First-principles data

A single vanadium impurity atom in MnHfSb$_{2}$ (P$\bar{3}$m1, no. 164) was studied in r²SCAN (remark: it replaces Mn), where its enthalpy of solution at saturation equals -0.03 eV, its volume change of the host lattice equals -0.7 Å³ per solute atom and its solute magnetic moment equals 2.3 μB.